G0W0 with spin-orbit coupling run on monoclinic CsAsF4 (#4) finished: calculated energy gap = 7.98 eV
HSE06 run on trigonal Ga4Mg3Se9 (#164) finished: calculated energy gap = 1.31 eV
r2SCAN run on ZrNiAl-type SnPdLa finished: calculated energy gap = 0.00 eV
DD-r2SCANH with spin-orbit coupling run on cubic InRhK2H6 (#225) finished: calculated energy gap = 1.04 eV
HSE06 run on orthorhombic WMg3N4 (#42) finished: calculated energy gap = 2.32 eV
HSE06 run on orthorhombic Ti2AcLiO6 (#25) finished: calculated energy gap = 3.74 eV
HSE06 run on tetragonal AlPO4 (#82) finished: calculated energy gap = 7.54 eV [expt.: AlPO4 (phase not stated): optical gap 8.1 eV]
HSE06 run on RbFeCoH6 (P3m1) finished: calculated energy gap = 2.98 eV